formula	space group	method	result
monoclinic CsCrV$_2$O$_7$	P2/c	r2SCAN+U	magnitude of the Cr quadrupole coupling constant 11.9 MHz; position of the highest-frequency peak in the chromium NQR spectrum 6.59 MHz; principal EFG component V$_{zz}$ at the V site -3.96 ×10²¹ V/m²; V quadrupolar asymmetry parameter η$_Q$ 0.42; magnitude of the V quadrupole coupling constant 4.97 MHz; position of the highest-frequency peak in the vanadium NQR spectrum 1.05 MHz
trigonal Cu$_2$ScAlO$_4$	P$\bar{3}$m1	r²SCAN	magnitude of the Sc quadrupole coupling constant 7.12 MHz; position of the highest-frequency peak in the scandium NQR spectrum 1.53 MHz; principal EFG component V$_{zz}$ at the Al site 1.69 ×10²¹ V/m²; Al quadrupolar asymmetry parameter η$_Q$ 0.00; magnitude of the Al quadrupole coupling constant 5.99 MHz; position of the highest-frequency peak in the aluminum NQR spectrum 1.80 MHz
tetragonal NbRuRhGe	I$\bar{4}$m2	r²SCAN	magnitude of the Ru quadrupole coupling constant 11.2 MHz; position of the highest-frequency peak in the ruthenium NQR spectrum 3.36 MHz; principal EFG component V$_{zz}$ at the Rh site -0.73 ×10²¹ V/m²; Rh quadrupolar asymmetry parameter η$_Q$ 0.00; principal EFG component V$_{zz}$ at the Ge site 3.98 ×10²¹ V/m²; Ge quadrupolar asymmetry parameter η$_Q$ 0.00
K2CaZr3O8	R3m	r²SCAN	magnitude of the Zr quadrupole coupling constant 56.7 MHz; position of the highest-frequency peak in the zirconium NQR spectrum 16.9 MHz
monoclinic Ba$_2$Bi$_2$O$_2$Se$_3$	C2/m	r2SCAN+rVV10	magnitude of the Bi quadrupole coupling constant 374 MHz; position of the highest-frequency peak in the bismuth NQR spectrum 62.3 MHz; principal EFG component V$_{zz}$ at the O site 8.35 ×10²¹ V/m²; O quadrupolar asymmetry parameter η$_Q$ 0.03; magnitude of the O quadrupole coupling constant 5.17 MHz; position of the highest-frequency peak in the oxygen NQR spectrum 1.55 MHz
NiPd3Zn	C2/c	r²SCAN	magnitude of the Zn quadrupole coupling constant 5.09 MHz; position of the highest-frequency peak in the zinc NQR spectrum 1.50 MHz
orthorhombic Hf$_2$TaGe$_6$	C222	r²SCAN	magnitude of the Ta quadrupole coupling constant 569 MHz; position of the highest-frequency peak in the tantalum NQR spectrum 122 MHz
monoclinic TlPbO$_2$Br	P2$_1$/m	r2SCAN+rVV10	magnitude of the Br quadrupole coupling constant 257 MHz; position of the highest-frequency peak in the bromine NQR spectrum 129 MHz
monoclinic Hf$_2$ZrBi	P2$_1$/m	r²SCAN	magnitude of the Bi quadrupole coupling constant 37.1 MHz; position of the highest-frequency peak in the bismuth NQR spectrum 6.11 MHz
hexagonal SrMgAg$_2$	P6$_3$/mmc	r²SCAN	magnitude of the Mg quadrupole coupling constant 10.7 MHz; position of the highest-frequency peak in the magnesium NQR spectrum 3.22 MHz; principal EFG component V$_{zz}$ at the Ag site 7.33 ×10²¹ V/m²; Ag quadrupolar asymmetry parameter η$_Q$ 0.00
monoclinic CsZnBr$_3$	C2/m	r2SCAN+rVV10	magnitude of the Zn quadrupole coupling constant 10.4 MHz; position of the highest-frequency peak in the zinc NQR spectrum 2.82 MHz
Ba2Cu2UTe5	C2/m	r2SCAN+rVV10	magnitude of the Cu quadrupole coupling constant 8.16 MHz; position of the highest-frequency peak in the copper NQR spectrum 4.09 MHz
Rb2SnAs2S6	P-3	r2SCAN+rVV10	magnitude of the S quadrupole coupling constant 25.6 MHz; position of the highest-frequency peak in the sulfur NQR spectrum 14.7 MHz
rhombohedral Li$_2$PaNpO$_6$	R$\bar{3}$	r²SCAN	magnitude of the O quadrupole coupling constant 0.974 MHz; position of the highest-frequency peak in the oxygen NQR spectrum 0.291 MHz
orthorhombic Ca(ClO$_2$)$_2$	Ccce	r2SCAN+rVV10	magnitude of the Cl quadrupole coupling constant 109 MHz; position of the highest-frequency peak in the chlorine NQR spectrum 56.7 MHz; principal EFG component V$_{zz}$ at the O site 23.6 ×10²¹ V/m²; O quadrupolar asymmetry parameter η$_Q$ 0.30; magnitude of the O quadrupole coupling constant 14.6 MHz; position of the highest-frequency peak in the oxygen NQR spectrum 4.30 MHz
monoclinic KZnAsSe$_3$	P2$_1$/m	r2SCAN+rVV10	magnitude of the Zn quadrupole coupling constant 3.46 MHz; position of the highest-frequency peak in the zinc NQR spectrum 0.979 MHz; principal EFG component V$_{zz}$ at the As site -9.64 ×10²¹ V/m²; As quadrupolar asymmetry parameter η$_Q$ 0.05; magnitude of the As quadrupole coupling constant 72.5 MHz; position of the highest-frequency peak in the arsenic NQR spectrum 36.2 MHz
rhombohedral La$_2$Pd$_6$Ga	R$\bar{3}$m	r²SCAN	magnitude of the Pd quadrupole coupling constant 168 MHz; position of the highest-frequency peak in the palladium NQR spectrum 45.5 MHz; principal EFG component V$_{zz}$ at the Ga site -6.95 ×10²¹ V/m²; Ga quadrupolar asymmetry parameter η$_Q$ 0.00; magnitude of the Ga quadrupole coupling constant 28.7 MHz; position of the highest-frequency peak in the gallium NQR spectrum 14.4 MHz
C19H14NOPS	P-1	r2SCAN+rVV10	magnitude of the S quadrupole coupling constant 26.7 MHz; position of the highest-frequency peak in the sulfur NQR spectrum 14.2 MHz
Ba6Sb2AsSe	P21/c	r2SCAN+rVV10	magnitude of the As quadrupole coupling constant 31.2 MHz; position of the highest-frequency peak in the arsenic NQR spectrum 16.9 MHz; principal EFG component V$_{zz}$ at the Se site -3.37 ×10²¹ V/m²; Se quadrupolar asymmetry parameter η$_Q$ 0.89
monoclinic LiYbBO$_3$	P2$_1$/c	r²SCAN	magnitude of the B quadrupole coupling constant 2.52 MHz; position of the highest-frequency peak in the boron NQR spectrum 1.26 MHz
Ti3AlN	Cmcm	r²SCAN	magnitude of the N quadrupole coupling constant 0.376 MHz; position of the highest-frequency peak in the nitrogen NQR spectrum 0.323 MHz
rhombohedral PtBi$_2$S	R$\bar{3}$m	r²SCAN	magnitude of the S quadrupole coupling constant 2.14 MHz; position of the highest-frequency peak in the sulfur NQR spectrum 1.07 MHz
monoclinic Sr$_2$Fe$_2$Ge$_2$N	C2/m	r²SCAN	magnitude of the N quadrupole coupling constant 0.865 MHz; position of the highest-frequency peak in the nitrogen NQR spectrum 0.704 MHz
tetragonal Hf$_4$NiPd	P4/mcc	r²SCAN	magnitude of the Ni quadrupole coupling constant 12.1 MHz; position of the highest-frequency peak in the nickel NQR spectrum 6.03 MHz; principal EFG component V$_{zz}$ at the Pd site -6.98 ×10²¹ V/m²; Pd quadrupolar asymmetry parameter η$_Q$ 0.00; magnitude of the Pd quadrupole coupling constant 111 MHz; position of the highest-frequency peak in the palladium NQR spectrum 33.4 MHz